According to r2SCAN+rVV10, As1 Nb1 Ni1 in Pnma, orthorhombic has an atomic volume of 14.0 Å³/atom.

At the DFT-HSE06 level, Ba1 O8 Pb3 V2 in Amm2, orthorhombic shows a net magnetic moment μ of 0.14 Bohr magnetons per atom.

According to SG4, the Ba1 O6 Sr5(010) surface in C2/m, monoclinic (5.5 Å film) has an electron affinity (EA) of 1.71 eV.

According to r2SCAN+rVV10, a nickel atom occupying a vanadium lattice site in alpha-Sr₂VO₄ in I4/mmm, tetragonal (1 in 5) has a density of electronic states g(E) within roughly 0.4 eV on either side of the Fermi level of 0.176 states/eV per atom, a spin polarisation of the electronic states near the Fermi level of 93.88 %, a net spin magnetisation per cell of 4 μB and a largest local spin magnetic moment μ_spin of 1.631 μB.

According to DFT-HSE06, I2 P1 Sb1 Sr4 in P2/m, monoclinic has a theoretical widest band gap in the vicinity of the Fermi level of 1.728 eV and a theoretical energy gap between occupied and unoccupied states of 1.728 eV.

According to DFT-PBEsol, As2 Ba1 Ge1 Sr1 in P2₁, monoclinic has an atomic volume of 28.7 Å³/atom.

At the DFT-HSE06 level, the (10-10) surface of MgRuAs in P-62m (5.8 Å film) shows a work function Φ of 4.07 eV.

According to DFT-r2SCAN, the (100) surface of CoPTe in Pca21 (5.8 Å film) has an avg. NN distance rNN of 2.262 Å, a vertical distance between the film's topmost and bottommost nuclei of 4.451 Å and a smallest interatomic separation of 2.128 Å.

According to PBEsol+SOC, a gallium atom occupying an antimony lattice site in AmSb (americium antimonide) in R3̄m, rhombohedral (1 in 14) (remark: doubtful) has a density of electronic states g(E) within roughly 0.4 eV on either side of the Fermi level of 2.039 states/eV per atom.

According to DFT-r2SCAN, RbCdInI5Br in P1 has a heat of formation of -1.10 eV per atom.

According to DFT-r2SCAN, Br6 Cs2 Np1 in Fm3̄m, cubic has a largest local spin magnetic moment μ_spin of 3.153 μB.

At the DFT-PBEsol level, a cadmium atom occupying an iron lattice site (site 2 of 2) in hexagonal BaFeO₃ (1 in 6) shows a density of electronic states g(E) within roughly 0.4 eV on either side of the Fermi level of 0.290 states/eV per atom, a spin polarisation of the electronic states near the Fermi level of -46.66 %, a net spin magnetisation per cell of 16.09 μB and a largest local spin magnetic moment μ_spin of 3.412 μB.